Compound; Symmetry; System; Theory; Remark; Result
TiNi2Cu; Pmmn; (011) top surface, current along [100], single crystal with fully diffuse surfaces, with the a axis shorter than b; r²SCAN + a Boltzmann size-effect model; "not checked against measurements; its bulk resistivity comes from a calculation that missed its lab check"; "resistivity of a 5 nm wide square wire at 295 K 29.2 μΩ cm; resistivity of a 10 nm wide square wire at 295 K 19.3 μΩ cm; resistivity of a 20 nm wide square wire at 295 K 14.4 μΩ cm"
gaseous Mo(NtBu)2F2⁻; -; doublet, anion of: bis(tert-butylimido)difluoromolybdenum; ωB97X-D3(BJ); -; ZPE 6.982 eV
atomic F on hydroxylated monoclinic ZrO2(-111) bearing 4.5 bridging OH per square nanometre; -; coverage 0.75 per nm²; r²SCAN+rVV10; a bond of the surface opens; "d_min(F_ads-Zr_surf) 2.00 Å; smallest H-acceptor separation among surface-donated O-H···F hydrogen bonds 1.81 Å"
Mo(111) with adsorbed Al(CH3)2Cl; -; -; detailed balance with unit sticking on RPBE//rev-vdW-DF2; the same calculation in rev-vdW-DF2 missed its lab check on binding energies; "base-10 logarithm of the desorption rate constant in s⁻¹ at 200 °C -3.4; base-10 logarithm of the desorption rate constant in s⁻¹ at 300 °C 0.4; base-10 logarithm of the desorption rate constant in s⁻¹ at 400 °C 3.1"
amorphous Ga-Zn oxide (Ga:Zn = 2:1); -; "Ga atom (bonded to 4 O; 3.72 Å from the defect) at an O vacancy (charge 0; the missing O was bonded to 1 Ga and 2 Zn; nearest metals Zn at 1.3 Å, Ga at 1.8 Å, Zn at 2.8 Å, Ga at 3.0 Å and Zn at 3.1 Å)"; HSE06 on r²SCAN geometries; "such values missed their lab check; a learned potential made the glass; includes a lasting rearrangement of the glass"; gallium-71 quadrupolar coupling C_Q 22.0 MHz
amorphous InGaZnO_x (In/Ga/Zn molar ratio 5/1/6); -; "O atom (neighbours In at 2.09 Å (which has 6 O), In at 2.14 Å (4 O), In at 2.19 Å (6 O), In at 2.38 Å (6 O); 3.1 Å from the defect) at an O vacancy (charge +1; the missing O was bonded to 4 In; nearest metals In at 1.7 Å, In at 2.2 Å, In at 2.3 Å, In at 2.4 Å and Zn at 3.7 Å)"; HSE06 on r²SCAN geometries; "a learned potential made the glass; it may ionize in a larger cell; this form is never the stable one in HSE06"; "s-channel spin population in the atom's projector augmented-wave sphere 0.006 electrons; p-electron spin moment of the atom within its PAW sphere 0.034 electrons"
c-boron phosphide; -; Na in an interstitial position (Na(i)), charge +1, no free-carrier scattering, 1e20 defects/cm³, 300 K, relaxation-time approximation; PBEsol (partly with r²SCAN force constants) + T-matrix and Boltzmann transport; the same calculation in r2SCAN missed its lab check on dopants that give free carriers; "frequency at which the cumulative κ_L reaches 50% of its total 3.7 THz; phonon mean-free-path threshold below which 50% of heat conduction occurs 880 nm"
gas-phase dissociative ionization e⁻ + MgEt(NH2) → MgEt + NH2⁺ + 2 e⁻; -; -; B2GP-PLYP-D3(BJ)//ωB97X-D3(BJ); not checked against measurements; thermochemical threshold E_th(0 K) 14.61 eV
amorphous InGaZnO4 quenched at 270 K/ps; -; "O atom (bonded to 1 In, 1 Ga and 2 Zn; 3.00 Å from the defect) at an O vacancy (charge 0; the missing O was bonded to 2 In and 1 Zn; nearest metals Zn at 1.7 Å, In at 1.9 Å, In at 2.4 Å, Zn at 2.9 Å and Zn at 3.1 Å)"; LAK on r²SCAN geometries; "such values missed their lab check; a learned potential made the glass; the sign means little, as η is near 1"; ¹⁷O quadrupolar coupling constant C_Q -2.04 MHz
NiSi thermal ALD with alternating Ni(CO)4 and SiH3CH3 pulses, Ni(CO)4 first, on NiSi(111) with mixed Ni–Si termination; -; doses: 10 Pa for 2 s then 100 Pa for 10 s, with 5 s purges; a mean-field microkinetic model on RPBE//rev-vdW-DF2 (worse than guessing on published processes); "this model missed its lab check; growth from the precursor alone may be false; the model has no sink for the precursor's carbon, so any that stays limits growth; saturation is unsure, as dense layers rebuild the surface; no growth of NiSi, with solid C favoured; that may be false, as this functional puts deposition too far uphill; not yet steady"; "net GPC (Ni, 300 °C) 0.013 atoms/nm²; net GPC (Si, 300 °C) 0.015 atoms/nm²; net GPC (Ni, 400 °C) 0.00 atoms/nm²; net GPC (Si, 400 °C) 0.052 atoms/nm²"
PH3 adsorbed on Si-terminated CoSi2(111); -; -; optB88-vdW//rev-vdW-DF2; the same calculation in rev-vdW-DF2 missed its lab check; adsorption energy ΔE_ads (exothermic negative) -1.16 eV
clean C54-TiSi2(001); -; "HfCl4 adsorbed on a full inhibitor layer of acetylacetone (enol) (bound by Hacac → C5H7O2* + H*; 2.6 per nm²), 1.57 nm² cell"; r²SCAN+rVV10; the slab has a lower form; "minimum interatomic distance between Hf of the adsorbed molecule and C of the inhibitor layer 2.81 Å; h(Hf) of the precursor above the uppermost heavy atom of the unperturbed layer 1.8 Å; q_Bader of the adsorbed molecule -0.08 e"